Computed values

crystal & system & method & remark & result \\
\hline
gas-phase reaction Ni(tmeda)Cl2 → Ni(tmeda)Cl + Cl & tmeda: tetramethylethylenediamine & r2SCAN-D4//PBE0-D3(BJ) & not checked against measurements & 298 K enthalpy of reaction 370.8 kJ/mol \\
MoOF4 + SiH2Cl2 → MoH(O)F3 + SiHCl2F (gas-phase ligand exchange) & - & PW6B95-D3(BJ)//ωB97X-D3(BJ) & not checked against measurements & H(products) − H(reactants) at 298 K -31.7 kJ/mol \\
gas-phase reaction SiH3(NiPr2) → SiH4 + iPrN=CMe2 & - & ωB97M-V//PBE0-D3(BJ) in PySCF & not checked against measurements & molar enthalpy of reaction, Δ_rH_m, at 298 K 108.6 kJ/mol \\
gas-phase reaction cyclo[CH(SiCl3)CHCHCHCH] → Cp + SiCl3 & - & CCSD(T)//PBE0-D3(BJ) & not checked against measurements & 298 K enthalpy of reaction 320.9 kJ/mol \\
the gas-phase reaction Mo(cyclo[CH2CHCHCHCHCHCH])(CO)2 + SiH3OH → MoH(cyclo[CH2CHCHCHCHCHCH])(OSiH3)(CO)2 & second reactant: a molecular model of a lone silanol, in its smallest model; surface modeled: silica & ωB97M-V//ωB97X-D3(BJ) & not checked against measurements & H(products) − H(reactants) at 298 K -80.3 kJ/mol; molar Gibbs energy change on reaction at 100 °C and a pressure of 1 bar -15.9 kJ/mol; molar Gibbs energy change on reaction at 200 °C and a pressure of 1 bar 2.2 kJ/mol; molar Gibbs energy change on reaction at 300 °C and a pressure of 1 bar 20.2 kJ/mol; molar Gibbs energy change on reaction at 400 °C and a pressure of 1 bar 38.1 kJ/mol \\
oxidative addition reaction Pt(CH3)2 + CH4 → PtH(CH3)3 in the gas phase & - & ωB97M-V//ωB97X-D3(BJ) & this method missed its lab check on transition metals' reaction enthalpies; a species has a lower, rearranged form & H(products) − H(reactants) at 298 K 90.8 kJ/mol; molar Gibbs energy change on reaction at 100 °C and a pressure of 1 bar 139.9 kJ/mol; molar Gibbs energy change on reaction at 200 °C and a pressure of 1 bar 153.1 kJ/mol; molar Gibbs energy change on reaction at 300 °C and a pressure of 1 bar 166.1 kJ/mol; molar Gibbs energy change on reaction at 400 °C and a pressure of 1 bar 178.8 kJ/mol \\
gas-phase reaction GaMe2(NEt2) → GaHMe2 + EtN=CHMe & - & ωB97M(2)//PBE0-D3(BJ) & not checked against measurements & molar enthalpy of reaction, Δ_rH_m, at 298 K 125.0 kJ/mol \\
gas-phase reaction Al(N(CH3)2)2(iPr-amd) → AlH(N(CH3)2)(iPr-amd) + CH3NCH2 & iPr-amd: N,N'-diisopropylacetamidinate & rev-vdW-DF2//PBE0-D3(BJ) & not checked against measurements & 298 K enthalpy of reaction 154.3 kJ/mol \\
the gas-phase reaction Al(C2H5)2(acac) → Al(C2H5)2 + acac & acac: acetylacetonate & r2SCAN-D4//PBE0-D3(BJ) & not checked against measurements & 298 K enthalpy of reaction 564.3 kJ/mol \\
gas-phase reaction SiCl2(CH3)2 → SiClCH3 + CH3Cl & - & PBE0-D3(BJ) & not checked against measurements & 298 K enthalpy of reaction 373.2 kJ/mol; reaction entropy at 298 K and 1 bar 171 J/(mol K) \\
the gas-phase reaction AlCl2(NiPr2) → AlHCl2 + iPrN=CMe2 & - & ωB97M(2)//PBE0-D3(BJ) & not checked against measurements & molar enthalpy of reaction, Δ_rH_m, at 298 K 155.1 kJ/mol \\
gas-phase oxidative addition Pt(CH3)2(cod) + HCl → PtH(CH3)2(cod)Cl & cod: 1,5-cyclooctadiene & ωB97M-V//ωB97X-D3(BJ) & this method missed its lab check on transition metals' reaction enthalpies; a species has a lower, rearranged form; the path may end in a higher isomer of the product & H(products) − H(reactants) at 298 K -14.1 kJ/mol; molar Gibbs energy change on reaction at 100 °C and a pressure of 1 bar 39.6 kJ/mol; molar Gibbs energy change on reaction at 200 °C and a pressure of 1 bar 54.2 kJ/mol; molar Gibbs energy change on reaction at 300 °C and a pressure of 1 bar 68.9 kJ/mol; molar Gibbs energy change on reaction at 400 °C and a pressure of 1 bar 83.5 kJ/mol \\
the gas-phase addition WO2Cl2 + H2O → WO(OH)2Cl2 & - & ωB97M-V//ωB97X-D3(BJ) & not checked against measurements & H(products) − H(reactants) at 298 K -43.9 kJ/mol; molar Gibbs energy change on reaction at 100 °C and a pressure of 1 bar 10.6 kJ/mol; molar Gibbs energy change on reaction at 200 °C and a pressure of 1 bar 25.1 kJ/mol; molar Gibbs energy change on reaction at 300 °C and a pressure of 1 bar 39.4 kJ/mol; molar Gibbs energy change on reaction at 400 °C and a pressure of 1 bar 53.4 kJ/mol \\
gas-phase abstraction Ru(CH2CHCHCH2)(PhEt) + H → Ru(cyclo[C(CH2CH2)CHCHCHCHCH])(CH2CHCHCH2) + H2 & PhEt: ethylbenzene & PW6B95-D3(BJ)//ωB97X-D3(BJ) & the same calculation in ωB97M-V missed its lab check on transition metals' reaction enthalpies & H(products) − H(reactants) at 298 K -12.5 kJ/mol \\
gas-phase reaction Si(NMe2)(OMe)3 → SiH(OMe)3 + MeN=CH2 & - & ωB97M(2)//PBE0-D3(BJ) & not checked against measurements & molar enthalpy of reaction, Δ_rH_m, at 298 K 167.1 kJ/mol \\
the gas-phase reaction RhCp(chd) + H2 → RhH(chd) + CpH & chd: 1,3-cyclohexadiene & PBE0-D3(BJ) & not checked against measurements & molar enthalpy of reaction, Δ_rH_m, at 298 K 235.0 kJ/mol; reaction entropy at 298 K and 1 bar 70 J/(mol K) \\
gas-phase reaction Al(N(CH3)2)2F → AlH(N(CH3)2)F + CH3NCH2 & - & PBE0-D3(BJ) & not checked against measurements & 298 K enthalpy of reaction 173.4 kJ/mol; reaction entropy at 298 K and 1 bar 170 J/(mol K) \\
gas-phase reaction cyclo[C(CH2CH3)(SiI3)CHCHCHCH] → cyclo[C(CH2CH3)(SiI2)CHCHCHCH] + I & - & CCSD(T)//PBE0-D3(BJ) & not checked against measurements & 298 K enthalpy of reaction 292.5 kJ/mol \\
gas-phase reaction HfCp2Cl2 + Si(OH)(NH2)3 → Hf(OSi(NH2)3)CpCl2 + CpH & second reactant: a molecular model of a silanol on nitride; surface modeled: silicon nitride & r2SCAN-D4//ωB97X-D3(BJ) & not checked against measurements & H(products) − H(reactants) at 298 K -27.9 kJ/mol \\
the gas-phase insertion BCl3 + SiF2 → BCl2SiClF2 & - & PBE0-D3(BJ)//ωB97X-D3(BJ) & - & H(products) − H(reactants) at 298 K -151.1 kJ/mol \\
RhF6 + AlH(CH3)2 → RhHF5 + Al(CH3)2F (gas-phase ligand exchange) & - & PBE0-D3(BJ)//ωB97X-D3(BJ) & not checked against measurements; a species has a lower, rearranged form & H(products) − H(reactants) at 298 K -247.5 kJ/mol \\
the gas-phase reaction Y(iPr-amd)3 + H2O → Y(OH)(iPr-amd)2 + HiPr-amd & iPr-amd: N,N'-diisopropylacetamidinato & PBE0-D3(BJ) & not checked against measurements & molar enthalpy of reaction, Δ_rH_m, at 298 K 47.4 kJ/mol; reaction entropy at 298 K and 1 bar 86 J/(mol K) \\
reaction NbF5(g) + Si2H6(g) → Nb(SiH3)F4(g) + SiH3F(g) & - & ωB97M-V//ωB97X-D3(BJ) & not checked against measurements & H(products) − H(reactants) at 298 K 27.0 kJ/mol; molar Gibbs energy change on reaction at 100 °C and a pressure of 1 bar 19.4 kJ/mol; molar Gibbs energy change on reaction at 200 °C and a pressure of 1 bar 17.8 kJ/mol; molar Gibbs energy change on reaction at 300 °C and a pressure of 1 bar 16.3 kJ/mol; molar Gibbs energy change on reaction at 400 °C and a pressure of 1 bar 14.9 kJ/mol \\
gas-phase protolysis Ni(tmeda)Cl2 + CH3OH → Ni(tmeda)(CH3O)Cl + HCl & tmeda: tetramethylethylenediamine & r2SCAN-D4//ωB97X-D3(BJ) & the same calculation in ωB97M-V missed its lab check on transition metals' reaction enthalpies & H(products) − H(reactants) at 298 K 95.9 kJ/mol \\
gas-phase reaction SnCl4 + H2S → SnCl3(SH) + HCl & - & ωB97M-V//PBE0-D3(BJ) & not checked against measurements & molar enthalpy of reaction, Δ_rH_m, at 298 K 17.8 kJ/mol; reaction Gibbs free energy at 298 K and 1 bar 13 kJ/mol; reaction Gibbs free energy at 500 K and 1 bar 9 kJ/mol; reaction Gibbs free energy at 700 K and 1 bar 6 kJ/mol \\
gas-phase reaction Ru(C2H5)Cp(CO)2 + SiH(OSiH3)3 → RuHCp(CO)2 + Si(OSiH3)3(CH2CH3) & second reactant: a molecular model of a hydride; surface modeled: silica & PBE0-D3(BJ)//ωB97X-D3(BJ) & not checked against measurements & H(products) − H(reactants) at 298 K -82.3 kJ/mol \\
the gas-phase reaction AlBr3 → AlBr2 + Br & - & rev-vdW-DF2//PBE0-D3(BJ) & not checked against measurements & 298 K enthalpy of reaction 384.9 kJ/mol \\
gas-phase reaction Hacac → CH3C(O)CHCCH2 + H2O & Hacac: acetylacetone (enol) & CCSD(T)//PBE0-D3(BJ) & not checked against measurements & 298 K enthalpy of reaction 160.8 kJ/mol \\
gas-phase reaction CH3CH(CH3)CH3 → CH3C(CH3)CH3 + H & - & r2SCAN+rVV10//PBE0-D3(BJ) & not checked against measurements & 298 K enthalpy of reaction 375.1 kJ/mol \\
gas-phase reaction SiMe3(NMe2) + NH3 → SiMe3(NH2) + HNMe2 & - & r2SCAN-D4//PBE0-D3(BJ) & not checked against measurements & molar enthalpy of reaction, Δ_rH_m, at 298 K 0.0 kJ/mol \\
the gas-phase ligand exchange Ga(CH3)3 + AlCl3 → Ga(CH3)2Cl + Al(CH3)Cl2 & - & PBE0-D3(BJ)//ωB97X-D3(BJ) & not checked against measurements & H(products) − H(reactants) at 298 K -16.0 kJ/mol \\
gas-phase reaction SrCp2 + H2O → SrCp(OH) + CpH & - & ωB97M-V//PBE0-D3(BJ) & not checked against measurements & molar enthalpy of reaction, Δ_rH_m, at 298 K 65.8 kJ/mol; reaction Gibbs free energy at 298 K and 1 bar 61 kJ/mol; reaction Gibbs free energy at 500 K and 1 bar 57 kJ/mol; reaction Gibbs free energy at 700 K and 1 bar 53 kJ/mol \\